NbSnS4 (space group P2/m), 2D slab, 2-layer slab; LDA; density of states within about 0.2 eV of the Fermi level 0.428 states/eV per atom
ordered Ta0.5Nb0.5N(11-20) slab (space group P-6m2), 5.8 Å slab; PBE; density of states within about 0.2 eV of the Fermi level 0.522 states/eV per atom
Hf2Pd(100) slab (space group I4/mmm), 9.8 Å slab; PBEsol; density of states within about 0.2 eV of the Fermi level 0.790 states/eV per atom
Cu3Ti-type Cu3Sn(100) slab, 6.4 Å slab; PBEsol (remark: doubtful); density of states within about 0.2 eV of the Fermi level 0.392 states/eV per atom
TiVSi4(110) slab (space group F222), 6.0 Å slab; PBEsol; density of states within about 0.2 eV of the Fermi level 0.839 states/eV per atom
WMo2(0001) slab (space group P-3m1), 10.9 Å slab; LDA; density of states within about 0.2 eV of the Fermi level 0.693 states/eV per atom
CaCu2Si2 (space group I4/mmm), (100) surface, 8.1 Å film; r2SCAN; density of states within about 0.2 eV of the Fermi level 0.394 states/eV per atom
WC-type tantalum carbide; RPBE; density of states within about 0.2 eV of the Fermi level 0.807 states/eV per atom; mean Fermi velocity 3.743 10⁵ m/s
L12 Au3Cu; PBEsol; density of states within about 0.2 eV of the Fermi level 0.315 states/eV per atom
TaWN2(11-20) slab (space group P3m1), 4.5 Å slab; PBEsol; density of states within about 0.2 eV of the Fermi level 0.364 states/eV per atom
Ag2NiSn(100) slab (space group P4/nmm), 8.3 Å slab; PBE; density of states within about 0.2 eV of the Fermi level 0.468 states/eV per atom
Sr-122 (space group I4/mmm); LDA (remark: doubtful); density of states within about 0.2 eV of the Fermi level 0.632 states/eV per atom